Computed values

Calculations on hole carriers in ordered Ge0.25Si0.75O2 (P3_221, #154) with r2SCAN + SOC (remark: The holes are so heavy that they may hop rather than move in bands, which the calculation assumes) yield a Seebeck coefficient (1e+18 cm⁻³ doping, 300 K) of 789 μV/K, a Seebeck coefficient (1e+19 cm⁻³ doping, 300 K) of 591 μV/K, a Seebeck coefficient (1e+20 cm⁻³ doping, 300 K) of 394 μV/K and a Seebeck coefficient (1e+21 cm⁻³ doping, 300 K) of 205 μV/K.

With r2SCAN+rVV10, we obtain for tetragonal FeS (T/K = 600) a frequency at 50% cumulative lattice thermal conductivity of 57 1/cm and a frequency at 90% cumulative lattice thermal conductivity of 131 1/cm.

Calculations on rhombohedral Sb2Te3 with r2SCAN+rVV10 yield a per-axis rms displacement of Sb atoms from equilibrium at 298 K of 0.125 Å and a per-axis rms displacement of Te atoms from equilibrium at 298 K of 0.108 Å.

With DFT-r2SCAN, we obtain for BaNiC2 (Amm2) (remark: without LO-TO splitting) a highest phonon wavenumber at q = 0 (without LO–TO splitting) of 1526 1/cm.

Calculations on Co3B7O13I (R3c, #161) (T/K = 600) with r2SCAN+U yield a κ_L,a of 3.4 W m-1 K-1, a κ_L,b of 3.4 W m-1 K-1 and a phonon thermal conductivity parallel to c of 4.4 W m-1 K-1.

Calculations on ZnP (P-1, #2) with DFT-r2SCAN (remark: may be too low, without LO-TO splitting) yield a max. phonon frequency of 422 1/cm.

Calculations on conduction-band electrons in Mg2InPN4 (Pmn2_1, #31) with r2SCAN + SOC yield a Seebeck coefficient (1e+18 cm⁻³ doping, 900 K) of -486 μV/K, a Seebeck coefficient (1e+19 cm⁻³ doping, 900 K) of -292 μV/K and a Seebeck coefficient (1e+20 cm⁻³ doping, 900 K) of -122 μV/K.

With r2SCAN and r2SCAN+rVV10, we obtain for Cu2CrSe4 (I-42m, #121) a high-frequency relative permittivity of 11.0, an ionic dielectric constant of 0.68, a refractive index of 3.32, a refractive index anisotropy (Δn) of 0.395, a reflectivity below the band gap of 0.289 and an electronic polarizability of 28.1 Å³ per formula unit.

Calculations on ZnAl2Te2Se2 (P1) with r2SCAN and r2SCAN+rVV10 (remark: signs depend on the cell's orientation) yield an ionic contribution to the Pockels coefficient r52 of -0.27 pm/V, an ionic contribution to the Pockels coefficient r41 of -0.30 pm/V, an ionic contribution to the Pockels coefficient r63 of -0.09 pm/V, an ionic contribution to the Pockels coefficient r22 of -0.15 pm/V, an ionic contribution to the Pockels coefficient r43 of -0.11 pm/V and an ionic contribution to the Pockels coefficient r53 of -0.25 pm/V.

Calculations on KSnAs (P63mc) with r2SCAN+rVV10 yield a 298 K rms displacement ⟨u_c²⟩^(1/2) of potassium atoms of 0.149 Å, a K RMS displacement ⊥ c at 298 K of 0.152 Å, a 298 K rms displacement ⟨u_c²⟩^(1/2) of tin atoms of 0.117 Å, a Sn RMS displacement ⊥ c at 298 K of 0.125 Å, a 298 K rms displacement ⟨u_c²⟩^(1/2) of arsenic atoms of 0.136 Å and an As RMS displacement ⊥ c at 298 K of 0.116 Å.

With r2SCAN+rVV10, we obtain for ZnBeTe2 (Pmn21) (at 300 K) a lattice heat conductivity of 17 W m-1 K-1, an isotope-pure lattice thermal conductivity (LTC) of 18 W m-1 K-1, a κ_lat (grain size 100 nm) of 7.1 W m-1 K-1, a thermal diffusivity due to phonons of 11 mm²/s, a volumetric heat capacity at constant volume of 1.49 MJ/(m³ K) and an anharmonic phonon line width in % of frequency (heat-capacity-weighted average) of 0.62.

Calculations on hole carriers in uklonskovite (NaMg(SO4)F·2H2O) with r2SCAN + SOC (remark: The holes are so heavy that they may hop rather than move in bands, which the calculation assumes) yield a Seebeck coefficient (1e+18 cm⁻³ doping, 900 K) of 830 μV/K, a Seebeck coefficient (1e+19 cm⁻³ doping, 900 K) of 631 μV/K, a Seebeck coefficient (1e+20 cm⁻³ doping, 900 K) of 432 μV/K and a Seebeck coefficient (1e+21 cm⁻³ doping, 900 K) of 233 μV/K.

Calculations on Ca2YAgSe4 (P2/m, #10) with r2SCAN+rVV10 (remark: without LO-TO splitting) yield a highest phonon wavenumber at q = 0 (without LO–TO splitting) of 252 1/cm.

With DFT-HSE06, we obtain for BaGa2O3S (Imm2, #44) a high-frequency relative permittivity of 3.61, a refractive index of 1.90, a refractive index anisotropy (Δn) of 0.035, a reflectivity below the band gap of 0.096 and an electronic polarizability of 13.6 Å³ per formula unit.

Calculations on HfO(SO4) (Pnma) with DFT-r2SCAN (remark: has imaginary modes) yield a minimum phonon frequency (negative if imaginary) of -64 1/cm, a max. phonon frequency of 1285 1/cm and a highest long-wavelength LO phonon frequency ω_LO of 1284 1/cm.

Calculations on ZrSb(PO4)3 (R3c, #161) with DFT-r2SCAN (remark: has imaginary modes) yield a high-frequency relative permittivity of 2.77, a refractive index of 1.67, a refractive index anisotropy (Δn) of 0.026, a reflectivity below the band gap of 0.062, an electronic polarizability of 21.7 Å³ per formula unit and a highest LO frequency of the IR-active modes of 1277 1/cm.

Calculations on C2HN3 (Cmc21) with DFT-r2SCAN (remark: without LO-TO splitting) yield a highest phonon wavenumber at q = 0 (without LO–TO splitting) of 3307 1/cm.

Calculations on NiTaO4 (I4_1md, #109) with r2SCAN+U yield a vibrational free energy at 50 K of 69 meV/atom, a vibrational free energy at 100 K of 67 meV/atom, a vibrational free energy at 200 K of 59 meV/atom, a vibrational free energy at 298 K of 44 meV/atom, a vibrational free energy at 600 K of -39 meV/atom and a vibrational free energy at 1000 K of -204 meV/atom.

Calculations on Ca3PI3 (I4_132, #214) (T/K = 600) with r2SCAN+rVV10 yield a lattice heat conductivity of 0.73 W m-1 K-1, an isotope-pure lattice thermal conductivity (LTC) of 0.78 W m-1 K-1, a κ_lat (grain size 100 nm) of 0.60 W m-1 K-1, a thermal diffusivity due to phonons of 0.59 mm²/s, a volumetric heat capacity at constant volume of 1.24 MJ/(m³ K) and an anharmonic phonon line width in % of frequency (heat-capacity-weighted average) of 4.5.

Calculations on WMo3Te4Se4 (P3m1) with r2SCAN+rVV10 and r2SCAN yield a frequency of the most intense IR-active phonon of 242 1/cm, an infrared intensity I_IR of the strongest IR-active phonon of 292 km/mol, a total IR intensity of 730 km/mol and a highest LO frequency of the IR-active modes of 343 1/cm.

With DFT-r2SCAN, we obtain for ZnSc2S4 thiospinel (T/K = 300) a median mean free path (MFP) of heat-conducting phonons of 130 nm, a median speed of heat-carrying phonons of 3.1 km/s and a median phonon lifetime (heat-carrying modes) of 42 ps.

Calculations on NiCoGeO4 (Imma, #74) with r2SCAN+U and HSE06 yield a high-frequency relative permittivity of 4.10, an ionic dielectric constant of 4.88, a refractive index of 2.03, a refractive index anisotropy (Δn) of 0.009, a reflectivity below the band gap of 0.115 and an electronic polarizability of 8.64 Å³ per formula unit.

With HSE06 + SOC, we obtain for conduction-band electrons in Ag3PO4 (C2/c, #15) a Seebeck coefficient (1e+18 cm⁻³ doping, 900 K) of -563 μV/K, a Seebeck coefficient (1e+19 cm⁻³ doping, 900 K) of -366 μV/K and a Seebeck coefficient (1e+20 cm⁻³ doping, 900 K) of -180 μV/K.

With r2SCAN + SOC, we obtain for conduction-band electrons in Ba2SrIn2As4 (C2/m, #12) (remark: The undoped crystal's own electrons and holes change the coefficient by 10 μV/K or more up to 10¹⁸ per cm³ at 600 K and up to 10¹⁹ at 900 K, and the second set's often at heavier doping and lower temperature too. Those values hang on the gap, and on giving electrons and holes the same relaxation time. r2SCAN usually makes a gap too narrow. HSE06 gives these bands a gap of 0.73 eV) a maximum S²σ/τ at 300 K of 9.5 ×10¹⁰ W/(m K² s), a maximum S²σ/τ at 600 K of 24 ×10¹⁰ W/(m K² s) and a maximum S²σ/τ at 900 K of 35 ×10¹⁰ W/(m K² s).

With DFT-HSE06, we obtain for hole carriers in HoBi (Fm-3m, #225) a Seebeck coefficient (1e+18 cm⁻³ doping, 300 K) of -5 μV/K, a Seebeck coefficient (1e+19 cm⁻³ doping, 300 K) of -5 μV/K, a Seebeck coefficient (1e+20 cm⁻³ doping, 300 K) of -5 μV/K and a Seebeck coefficient (1e+21 cm⁻³ doping, 300 K) of 5 μV/K.

With r2SCAN+U, we obtain for ScWMoO6 (P-31c) a 298 K rms displacement ⟨u_c²⟩^(1/2) of oxygen atoms of 0.074 Å and an O RMS displacement ⊥ c at 298 K of 0.070 Å.

With DFT-r2SCAN, we obtain for YSc3O6 (Ia-3, #206) a mean α_L (1000 K) of 9.0 ×10⁻⁶ K⁻¹ and a mean α_L (1300 K) of 9.1 ×10⁻⁶ K⁻¹.

With r2SCAN+rVV10 and r2SCAN, we obtain for wurtzite ZnTe (P6_3mc, #186) a Frohlich constant for electrons of 0.243, a polaronic binding energy of a conduction electron of 6.3 meV, an electron-polaron mass m_pol of 0.12 m₀, a Fröhlich polaron coupling constant for holes of 0.525, a stabilisation energy of the hole polaron of 14 meV and a hole-polaron mass m_pol of 0.74 m₀.

Calculations on B2S3 (P2_1/c, #14) with r2SCAN+rVV10 yield a constant-volume specific heat capacity at 298 K of 0.736 J/g·K.

With DFT-r2SCAN, we obtain for Sr7CaPt2O12 (R32, #155) (T/K = 600) a κ_L,a of 2.0 W m-1 K-1, a κ_L,b of 2.0 W m-1 K-1 and a phonon thermal conductivity parallel to c of 2.5 W m-1 K-1.

With r2SCAN+rVV10, we obtain for Mg2Ga2SeS4 (P-3m1) a max. phonon frequency of 463 1/cm, an average phonon frequency of 221 1/cm, a Debye temperature θ_D from the average phonon frequency of 425 K, a widest phononic band gap of 45 1/cm, a vibrational energy at 0 K of 41.2 meV/atom and a constant-volume specific heat capacity at 298 K of 0.509 J/g·K.

With DFT-r2SCAN, we obtain for alpha′-Ag3In (Pm-3m, #221) a total e–ph coupling constant of 0.36, a percentage of the electron-phonon coupling constant λ from the three lowest branches of 45 %, a superconducting transition temperature of 0.00 K, an anisotropic superconducting transition temperature of 0.00 K, a Sommerfeld constant γ including the electron-phonon factor (1 + λ) of 3.7 mJ/(K² mol of formula units) and a total DOS at the Fermi level (both spins) of 0.29 per eV per atom.